Calculated properties

compound & space group & method & remark & result \\
\hline
Fr$_{4}$VS$_{4}$ & P4$_{2}$/nmc, No. 137 & hybrid DFT (HSE06) & - & calculated direct band gap 2.01 eV \\
FeRh$_{5}$Pt$_{4}$ & P4/mmm, No. 123 & DFT (r2SCAN) & metallic, and in good metals electrons carry most of the heat & ratio of bulk modulus to shear modulus 2.49; longitudinal elastic wave velocity (v$_{l}$) 5.04 km/s; v$_{t}$ 2.58 km/s; mean acoustic wave velocity 2.89 km/s; T$_{Debye}$ 355 K; κ$_{min}$ 0.97 W/mK \\
Li₃Y₂US₆ & C2/m & r2SCAN shifted to the HSE06 gap & - & calculated excess of the optical onset over the energy gap 0.01 eV; energy at which direct absorption first reaches 10 per micrometre 1.48 eV; direct optical absorption coefficient α at λ = 589 nm 9.8 per μm; theoretical maximum power conversion efficiency of a 0.5 μm thick solar cell from direct absorption 30.3 % \\
SrCrTeO$_{6}$ & P$\bar{3}$1c, No. 163 & DFT (r2SCAN) & - & magnitude of the Cr spin magnetic moment with spin-orbit coupling 1.64 μ_B \\